* niobium tungsten molybdenum telluride NbWMo2Te8 (Pm, #6), Sb-for-Te substitution (site 7 of 8), 1-in-32 replacement: rVV10 substitution energy 0.64 eV
* Hf-Cr-Ru-Al compound HfCrRuAl (F-43m, #216), (110) face, 19.8 Å slab: AM05 (remark: doubtful: it includes the strain energy of another functional's geometry) surface energy 2.58 J/m²